Simulation summary

DFT-r2SCAN gives cesium tin sulfide (Cs₂Sn₃S₆) (C2/m, no. 12) a density ρ of 4.11 g/cm3, an energy relative to the most stable decomposition products of 73 meV/atom and a cohesion energy of 3.41 eV atom⁻¹.
DD-RSH-CAM with spin-orbit coupling gives Hg₃S₃SeTl₂ (Cc, no. 9) a computed DD-RSH-CAM minimum direct gap minus fundamental gap of 0.05 eV.